{"compound": "one Ni adatom on the Co(0001) surface biaxially compressed by 1.5%", "method": "RPBE", "remark": "the same calculation in r2SCAN+rVV10 missed its lab check on metal adatoms", "adsorption energy referenced to the isolated gas-phase atom (negative if bound) [eV]": -3.255}
{"compound": "single Br atom on free-standing monolayer 1H-WSe2 with two Se vacancies, one per face, as close together as possible", "method": "RPBE-D3(0) on r2SCAN+rVV10 geometries", "remark": "barely checked against measurements", "E(host) + E(free atom) − E(host + atom) at the lowest-energy site [eV]": 2.18, "adsorption energy vs ½ Br2 at the lowest-energy site [eV]": -1.06, "relative stability vs an adatom on the pristine sheet at the deepest site (negative = more stable) [eV]": -1.29}
{"compound": "hydroxylated (001) face of monoclinic-phase HfO2 bearing 7.6 bridging OH groups per square nanometer", "system": "surface O atom (bonded to 2 Hf, and to Al of the adsorbate; 0.2 Å below the adsorbate-free surface's top heavy atom) beside the adsorbed product of the step O-H* + AlMe2Cl → O-AlMeCl* + CH4, coverage 0.95 per nm²", "method": "HSE06 ΔSCF on r2SCAN+rVV10 geometries", "remark": "its lab check passed, but had no case like this; the product may have lower forms", "BE(O 1s) relative to E_vac of the surface prior to adsorption (single-line experimental calibration) [eV]": 535.71, "ΔBE(O 1s) vs. the substrate peak [eV]": 0.40}
{"compound": "slab of Ge(100)-(2×1) with one OH and one H bonded to every dimer, OH lining one side of the row and H the other", "system": "etch step (*Ge)2(*GeH)Ge(OH) + HF(g) + H2O(g) → (*Ge)2GeF(OH) + *GeH2 + H2O(g) (HF breaking the Ge-Ge dimer bond, with H2O as the proton's relay), at the Ge that starts bonded to O at 1.80, Ge at 2.44, Ge at 2.45 and Ge at 2.51 Å, whose 2.51 Å bond breaks, 1.28 nm² cell", "method": "HSE06-D3(BJ)//r2SCAN+rVV10", "remark": "its k-points omit Γ, so the gap may be too wide", "E_LUMO of the reacted slab (E_vac = 0, any gas product removed) [eV]": -3.50}
{"compound": "amorphous indium zinc oxide with an atomic In:Zn ratio of 1:2", "system": "Zn atom (bonded to 5 O; to 4 O without the defect; 2.68 Å from the defect) at an O vacancy holding two H (charge +2; as one H on metal and a hydroxyl; the missing O was bonded to 2 In and 2 Zn; nearest metals Zn at 1.9 Å, In at 2.4 Å, Zn at 2.7 Å, In at 2.7 Å and Zn at 3.1 Å)", "method": "LAK on r2SCAN geometries", "remark": "such values missed their lab check; a learned potential made the glass; the sign means little, as η is near 1", "zinc-67 quadrupolar coupling C_Q [MHz]": -23.1}
{"compound": "Si0.5Ge0.5(100) passivated with OH on the Si end and H on the Ge end of every dimer, switching sides from one dimer to the next in the row", "system": "C atom (in C5H13AlO; bonded to 3 H and C; one of 2 alike) of reacted AlMe2(OiPr) (turned into C5H14AlO2 (with OH from the slab, on Si)), coverage 0.82 per nm²", "method": "PBEsol ΔSCF on r2SCAN+rVV10 geometries", "remark": "its lab check passed, but had no case like this; one random arrangement of the alloy; other products may be lower", "BE(C 1s) relative to E_vac of the surface prior to adsorption (single-line experimental calibration) [eV]": 288.89}
{"compound": "HF-mediated Mo–O bond scission in the MoO3 model cluster MoO2(OH)-OMoO2OH in water", "system": "3 further explicit waters, etchant at 1 mol/L, a path on which the metal first binds the new group", "method": "PBE0-D3(BJ)/SMD//B3LYP-D4", "remark": "this method missed its lab check; the metal has fewer neighbors than in many solids, so may react far more easily than its film; the metal may hold too few waters; ωB97M-V's barriers on metals are below measured ones; forms with a further bridge, which can be much lower, were left out", "log10(k_Eyring/s⁻¹) per bond at 25 °C with 1 mol/L etchant": 6.0}
{"compound": "the aqueous cleavage of the Ge-O bond of GeCl(OH)2-OGeH3 (a cluster model of GeO2) by H3PO4", "system": "3 further explicit waters, etchant at 1 mol/L, associative path", "method": "r2SCAN-D4/SMD//B3LYP-D4", "remark": "this method missed its lab check; the change with temperature is unreliable", "log10(k_Eyring/s⁻¹) per bond at 80 °C with 1 mol/L etchant": 7.8, "log10(k_Eyring/s⁻¹) per bond at 160 °C with 1 mol/L etchant": 6.7}
{"compound": "heavily sulfur-doped BP (F-43m, 1.3×10²¹ dopant atoms/cm³ on 3.12% of the phosphorus sites)", "system": "periodic array of neutral dopants, at the undoped r2SCAN lattice", "method": "r²SCAN", "remark": "not checked against measurements", "spin-orbit-induced change in the band-filling energy EF − Ec of the undoped host at equivalent rigid-band electron doping [eV]": 0.000}
{"compound": "surface reaction CH3CH2OH* → CH3CHOH* + H* over Rh(111) in the presence of 1.9 adsorbed acac groups per nm²", "system": "1.57 nm² cell, acac: acetylacetonate", "method": "RPBE//rev-vdW-DF2", "remark": "any barrier to entering the layer is left out", "transition-state energy relative to the gas-phase reactant [eV]": 1.18}
{"compound": "Sn substituting for Si at the (131) twin boundary in C54 TiSi2", "system": "substituting for Si 3.3 Å from the boundary plane, one solute atom per 0.73 nm², with a the shortest axis and c the longest", "method": "r²SCAN", "remark": "not checked against measurements", "impurity segregation energy with respect to a substitutional lattice site in bulk TiSi2 (negative if bound) [eV]": 0.01}
{"compound": "[Ga(C3H2O4)3]³⁻(aq)", "system": "octahedral, singlet, ligand bound by 6 carboxyl O; ligand, in any protonation state: malonate", "method": "B3LYP-D4/C-PCM with no outer waters", "vibrational zero-point energy [kJ mol⁻¹]": 431.4, "gallium coordination number (CN)": 6}
{"compound": "In diffusing along the Σ11 (113)[1-10] STGB of fcc Cu", "method": "RPBE", "remark": "the same calculation in r2SCAN missed its lab check", "Arrhenius activation energy for diffusion along [1-10], including any point-defect formation term [eV]": 1.15, "Arrhenius activation energy for diffusion along [33-2], including any point-defect formation term [eV]": 1.47, "minimum activation energy over directions, referenced to bulk diffusion [eV]": -0.32, "Qgb,min − Q_bulk + E_seg [eV]": -0.62}
{"compound": "acid hydrolysis of the In–As bond in the InAs cluster model In(OH)2(H2O)-AsH2 by aqueous H3O⁺", "system": "6 further explicit waters, etchant at 1 mol/L, hydrolysis", "method": "PBE0-D3(BJ)/SMD//B3LYP-D4", "remark": "this method missed its lab check; the metal has fewer neighbors than in many solids, so may react far more easily than its film; the metal may hold too few waters; ωB97M-V's barriers on metals are below measured ones", "Gibbs free energy barrier at 25 °C (largest rise from the reactants or any preceding minimum) [kJ mol⁻¹]": 83.9, "log10(k_Eyring/s⁻¹) per bond at 25 °C with 1 mol/L etchant": -1.9}
{"compound": "zincblende gallium phosphide", "space_group": "F-43m", "system": "(S_P + O_P) complex, charge +1, spin 1/2, about Cs symmetry, nucleus: P with 4 Ga at 2.36 Å, 5.98 Å from the atom with the most spin, mean of 2 alike", "method": "PBEsol on HSE06 geometries", "remark": "this charge is never the stable one; the isotropic part lacks core polarization; in a test radical the isotropic part was over 25% off the all-electron value", "³¹P Fermi contact hyperfine constant [MHz]": 48.0, "³¹P dipolar HFC A_dip (A∥ = A_iso + 2A_dip) [MHz]": 5.64}
{"compound": "amorphous Si2N2O", "system": "reaction Si-N + CH3OH → Si-OCH3 + H-N of one molecule with one Si-N bond, at one 1.72 Å bond picked for a low transition state, with the attacked Si bonded to 1 O and 3 N, and the leaving N to 3 Si at angles of 87° and 122° to the bond, in the product", "method": "r2SCAN+rVV10", "remark": "a learned potential made the glass; the attacked bond doesn't fully break", "Bader charge on the attacked Si atom [e]": 3.16, "Bader charge on the leaving N atom [e]": -1.97, "atoms-in-molecules (AIM) net charge of the molecule's oxygen [e]": -1.36, "atoms-in-molecules (AIM) net charge of the transferred hydrogen [e]": 0.42}